[HSE06 on r2SCAN geometries] amorphous InGaZnO4 of low density (5.24 g/cm³), O atom (bonded to 1 In and 2 Ga; 2.70 Å from the defect) at interstitial H (charge +1; as a hydroxyl; nearest metals Ga at 2.5 Å, Zn at 2.7 Å, In at 2.9 Å, Ga at 3.0 Å and In at 3.0 Å) (remark: such values missed their lab check; a learned potential made the glass): ¹⁷O NMR quadrupolar coupling parameter C_Q = 6.02 MHz